Calculated properties

With PBEsol, we obtain for an isolated Bi solute atom in monoclinic PdNiSi2 in P21/m a heat of solution of Bi on Si's site of 1.90 eV, a heat of solution of Bi on Si's site at saturation of 1.90 eV and a change of volume by one atom of Bi on Si's site of 14.0 Å³.